Simulation summary

Pt₅S₄ (No. 14)
functional: PET-MAD-S 1.6 (machine-learned potential)
shear modulus (Hill average): 65.23 GPa
Young's modulus (Hill average): 171.4 GPa
highest zone-centre vibration of the computed cell: 380.4 cm⁻¹
Poisson's ratio (Hill average): 0.314
longitudinal speed of sound in a polycrystal: 4.464 km/s
transverse speed of sound in a polycrystal: 2.326 km/s

Cs₂ThH₂S₄ (No. 2)
functional: MACE-MPA-0 (machine-learned potential)
shear modulus (Hill average): 8.46 GPa
Young's modulus (Hill average): 21.75 GPa
Poisson's ratio (Hill average): 0.286
longitudinal speed of sound in a polycrystal: 2.688 km/s
transverse speed of sound in a polycrystal: 1.472 km/s
elastic Debye temperature: 157.8 K

Ga₂Ge₂O₇ (No. 14)
functional: GGA-PBEsol
shear modulus (Hill average): 50.40 GPa
Young's modulus (Hill average): 130.8 GPa
Poisson's ratio (Hill average): 0.298
longitudinal speed of sound in a polycrystal: 5.924 km/s
transverse speed of sound in a polycrystal: 3.178 km/s

Cs₂SrMgBr₆ (No. 225)
functional: MACE-MPA-0+D3(BJ) (machine-learned potential)
shear modulus (Hill average): 11.45 GPa
Young's modulus (Hill average): 29.46 GPa
elastic constant C11: 45.18 GPa
elastic constant C12: 11.93 GPa
elastic constant C44: 8.88 GPa
Poisson's ratio (Hill average): 0.287

CdInPSe (No. 160)
functional: GGA-PBEsol
shear modulus (Hill average): 23.25 GPa
Young's modulus (Hill average): 61.66 GPa
elastic constant C11: 95.34 GPa
elastic constant C12: 42.15 GPa
elastic constant C13: 37.96 GPa
elastic constant C33: 105.3 GPa

V5Cr4Ni (P4/mmm)
functional: PET-OMat-S (machine-learned potential)
shear modulus (Hill average): 42.23 GPa
Young's modulus (Hill average): 118.4 GPa
elastic constant C11: 321.8 GPa
elastic constant C12: 147.5 GPa
elastic constant C13: 138.9 GPa
elastic constant C33: 318.8 GPa

Ag₃Al₇ (No. 12)
functional: EAM (force field)
shear modulus (Hill average): 28.93 GPa
Young's modulus (Hill average): 79.19 GPa
Poisson's ratio (Hill average): 0.369
longitudinal speed of sound in a polycrystal: 5.218 km/s
transverse speed of sound in a polycrystal: 2.379 km/s
elastic Debye temperature: 312.6 K

Zr2Si2TeS (P4mm)
functional: PET-OMat-S (machine-learned potential)
shear modulus (Hill average): 50.98 GPa
Young's modulus (Hill average): 124.4 GPa
elastic constant C11: 195.0 GPa
elastic constant C12: 45.18 GPa
elastic constant C13: 38.17 GPa
elastic constant C33: 85.20 GPa

In6NP3As2 (Cm)
functional: PET-MAD-S 1.6 (machine-learned potential)
shear modulus (Hill average): 30.14 GPa
Young's modulus (Hill average): 78.73 GPa
Poisson's ratio (Hill average): 0.306
Vickers hardness (empirical estimate): 4.551 GPa

BaLaAsSe (No. 160)
functional: MACE-MPA-0 (machine-learned potential)
shear modulus (Hill average): 29.75 GPa
Young's modulus (Hill average): 74.19 GPa
elastic constant C11: 86.89 GPa
elastic constant C12: 27.47 GPa
elastic constant C13: 33.70 GPa
elastic constant C33: 76.44 GPa

Nb₅In₂ (No. 12)
functional: MACE-MPA-0 (machine-learned potential)
shear modulus (Hill average): 46.18 GPa
Young's modulus (Hill average): 124.9 GPa
Poisson's ratio (Hill average): 0.352
longitudinal speed of sound in a polycrystal: 4.853 km/s
transverse speed of sound in a polycrystal: 2.316 km/s
elastic Debye temperature: 290.0 K

Sc₃PdCu₂Zn₃ (No. 189)
functional: SevenNet-0 (machine-learned potential)
shear modulus (Hill average): 21.49 GPa
Young's modulus (Hill average): 59.99 GPa
elastic constant C11: 135.5 GPa
elastic constant C12: 87.16 GPa
elastic constant C13: 87.50 GPa
elastic constant C33: 95.17 GPa

KRbAsOF5 (Imm2)
functional: r²SCAN
shear modulus (Hill average): 9.19 GPa
Young's modulus (Hill average): 24.25 GPa
energy of mixing from Rb2AsOF5 and K2AsOF5 in the I4mm structure: 4.145 meV/atom
Poisson's ratio (Hill average): 0.319
longitudinal speed of sound in a polycrystal: 3.142 km/s
transverse speed of sound in a polycrystal: 1.620 km/s

Ce₃UB₃C₅ (No. 25)
functional: SevenNet-0 (machine-learned potential)
shear modulus (Hill average): 62.98 GPa
Young's modulus (Hill average): 164.7 GPa
highest zone-centre vibration of the computed cell: 997.8 cm⁻¹
Poisson's ratio (Hill average): 0.307
longitudinal speed of sound in a polycrystal: 5.258 km/s
transverse speed of sound in a polycrystal: 2.775 km/s

Ta₂NbCN₂ (No. 156)
functional: PET-OMat-S (machine-learned potential)
shear modulus (Hill average): 192.0 GPa
Young's modulus (Hill average): 477.9 GPa
elastic constant C11: 553.4 GPa
elastic constant C12: 162.4 GPa
elastic constant C13: 170.2 GPa
elastic constant C33: 714.4 GPa

Fe₂PdNi (No. 139)
functional: MACE-MPA-0 (machine-learned potential)
shear modulus (Hill average): 68.41 GPa
Young's modulus (Hill average): 179.8 GPa
elastic constant C11: 197.0 GPa
elastic constant C12: 141.1 GPa
elastic constant C13: 129.9 GPa
elastic constant C33: 266.6 GPa

Cs₂Ti₂Te₃Se (No. 1)
functional: GGA-PBEsol
shear modulus (Hill average): 6.01 GPa
Young's modulus (Hill average): 15.63 GPa
highest zone-centre vibration of the computed cell: 328.1 cm⁻¹
largest spin moment on one atom: 0.818 μB
energy of mixing from CsTiTe2 and CsTiSe2 in the C2/c structure: 3.234 meV/atom
Poisson's ratio (Hill average): 0.300

Y₂LuScO₆ (No. 14)
functional: GGA-PBEsol
shear modulus (Hill average): 80.59 GPa
Young's modulus (Hill average): 208.4 GPa
Poisson's ratio (Hill average): 0.293
longitudinal speed of sound in a polycrystal: 6.525 km/s
transverse speed of sound in a polycrystal: 3.530 km/s

NbIrPb (F-43m)
functional: GGA-PBEsol
shear modulus (Hill average): 58.65 GPa
Young's modulus (Hill average): 158.2 GPa
elastic constant C11: 254.2 GPa
elastic constant C12: 134.7 GPa
elastic constant C44: 57.92 GPa
Poisson's ratio (Hill average): 0.349

Cs₂CaI₃Cl (No. 71)
functional: PET-MAD-S 1.6 (machine-learned potential)
shear modulus (Hill average): 6.45 GPa
Young's modulus (Hill average): 16.62 GPa
highest zone-centre vibration of the computed cell: 257.1 cm⁻¹
Poisson's ratio (Hill average): 0.289
longitudinal speed of sound in a polycrystal: 2.427 km/s
transverse speed of sound in a polycrystal: 1.323 km/s

Rb₂ReI₆ (No. 225)
functional: SevenNet-l3i5+D3(BJ) (machine-learned potential)
remark: not the ground state
shear modulus (Hill average): 5.31 GPa
Young's modulus (Hill average): 14.12 GPa
elastic constant C11: 17.94 GPa
elastic constant C12: 11.86 GPa
elastic constant C44: 7.71 GPa
Poisson's ratio (Hill average): 0.331

Mg₄HgPbSe₄Te₂ (No. 8)
functional: GGA-PBEsol
shear modulus (Hill average): 9.60 GPa
Young's modulus (Hill average): 26.65 GPa
highest zone-centre vibration of the computed cell: 294.1 cm⁻¹
energy of mixing from Mg2PbSe2Te and Mg2HgSe2Te in the Cmc21 structure: 14.92 meV/atom
Poisson's ratio (Hill average): 0.389
longitudinal speed of sound in a polycrystal: 3.275 km/s

Zn₂Ta₃NbN₈ (No. 166)
functional: MACE-MPA-0 (machine-learned potential)
shear modulus (Hill average): 90.36 GPa
Young's modulus (Hill average): 233.0 GPa
highest zone-centre vibration of the computed cell: 658.9 cm⁻¹
Poisson's ratio (Hill average): 0.289
longitudinal speed of sound in a polycrystal: 5.932 km/s
transverse speed of sound in a polycrystal: 3.230 km/s

Au₅Ga₂Ge₂ (No. 12)
functional: PET-OMAD-S (machine-learned potential)
shear modulus (Hill average): 13.05 GPa
Young's modulus (Hill average): 37.16 GPa
Poisson's ratio (Hill average): 0.423
longitudinal speed of sound in a polycrystal: 2.843 km/s
transverse speed of sound in a polycrystal: 1.036 km/s
elastic Debye temperature: 130.7 K